Computed values

formula, method, remark, distance to the nearest H atom (at its lowest site) [Å], height above the clean surface's outermost atom (at its lowest site) [Å], Bader charge (at its lowest site) [e], magnitude of its Hirshfeld spin moment (at its lowest site) [μB]
"isolated Mo adatom on H-covered Ru(0001) (1 ML H, fcc sites)", r2SCAN+rVV10, "the adatom is metastable, as it's lower once it enters or rearranges the surface", 1.85, 0.77, 0.75, 0.00